the gas-phase dissociative electron attachment e⁻ + AlMe(NMe2)2 → Al(NMe2)2 + CH3⁻ was studied in r2SCAN-D4//ωB97X-D3(BJ) (remark: not checked against measurements), where its thermochemical threshold at 0 K equals 3.43 eV.
The etch step *WOF + *F → WOF2(g) (the W is an adatom, and takes F from the terrace) on W(110) with 3.5 F per nm² on its terrace (1.13 nm² cell) was studied in r2SCAN+rVV10 (remark: not checked against measurements), where its kinetic barrier equals 0.73 eV and its transition-state energy relative to the adsorbed products equals 0.18 eV.